Within GGA-PBEsol, Tl3Cu5O4 (Cm) is found to have a mean distance from the Tl site to its first shell of neighbours of 2.499 Å.